r2SCAN meta-GGA run on barium phosphate in R-3m finished: electronic part of the relative permittivity (ε_el) = 3.11, minimum optical phonon frequency at q = 0 = 67 cm-1, highest zone-centre vibrational frequency including the LO shift = 1113 cm-1
r2SCAN meta-GGA run on KNa2B3O6 in P1 finished: electronic part of the relative permittivity (ε_el) = 2.36, minimum optical vibrational frequency = 63 cm-1, highest zone-centre vibrational frequency including the LO shift = 1569 cm-1, reciprocal effective permittivity for polarons (1/ε∞ − 1/ε0) = 0.277
r2SCAN meta-GGA run on LaBr3(ClO2)2 in P-1 finished: electronic part of the relative permittivity (ε_el) = 4.58
r2SCAN meta-GGA run on BiOI in Pnma finished: electronic part of the relative permittivity (ε_el) = 7.03
r2SCAN meta-GGA run on defect wurtzite C2HN3 finished: electronic part of the relative permittivity (ε_el) = 4.55, minimum optical phonon frequency at q = 0 = 410 cm-1, highest zone-centre vibrational frequency including the LO shift = 3335 cm-1, average frequency ω_avg of the polar lattice vibrations = 689 cm-1
r2SCAN meta-GGA run on Ca2HgF6 in P-3m1 finished: electronic part of the relative permittivity (ε_el) = 2.54
r2SCAN meta-GGA run on Sn3O4 in C2/m finished: electronic part of the relative permittivity (ε_el) = 6.02
r2SCAN meta-GGA run on Mg9Se8Br2 in R-3m finished: electronic part of the relative permittivity (ε_el) = 5.14
r2SCAN meta-GGA run on LaAcO3 in P3m1 finished: electronic part of the relative permittivity (ε_el) = 4.31, minimum optical phonon frequency at q = 0 = 90 cm-1, highest zone-centre vibrational frequency including the LO shift = 536 cm-1
r2SCAN meta-GGA run on pyrite-type OsS2 in Pa-3 finished: electronic part of the relative permittivity (ε_el) = 14.64, minimum optical phonon frequency at q = 0 = 140 cm-1, highest zone-centre vibrational frequency including the LO shift = 460 cm-1
r2SCAN meta-GGA run on double perovskite cesium sodium scandium chloride in Fm-3m finished: electronic part of the relative permittivity (ε_el) = 2.85
r2SCAN meta-GGA run on LiRaF3 in P63/mmc finished: electronic part of the relative permittivity (ε_el) = 2.54, minimum optical phonon frequency at q = 0 = 66 cm-1, highest zone-centre vibrational frequency including the LO shift = 504 cm-1
r2SCAN meta-GGA run on Ba3Ga3Si2AsO14 in P321 finished: electronic part of the relative permittivity (ε_el) = 3.25, minimum optical phonon frequency at q = 0 = 84 cm-1, highest zone-centre vibrational frequency including the LO shift = 1030 cm-1, average frequency ω_avg of the polar lattice vibrations = 140 cm-1
r2SCAN meta-GGA run on soda niter (sodium nitrate) finished: electronic part of the relative permittivity (ε_el) = 2.21, minimum optical vibrational frequency = 64 cm-1, highest zone-centre vibrational frequency including the LO shift = 1487 cm-1, reciprocal effective permittivity for polarons (1/ε∞ − 1/ε0) = 0.264
r2SCAN meta-GGA run on bismuth sulfide in P-3m1 finished: electronic part of the relative permittivity (ε_el) = 10.95 [measured: Bi2S3 (orthorhombic, Pnma): electronic permittivity 10.9]
r2SCAN meta-GGA run on rubidium hexafluoroplumbate in P63mc finished: electronic part of the relative permittivity (ε_el) = 2.20, minimum optical phonon frequency at q = 0 = -15 cm-1, highest zone-centre vibrational frequency including the LO shift = 515 cm-1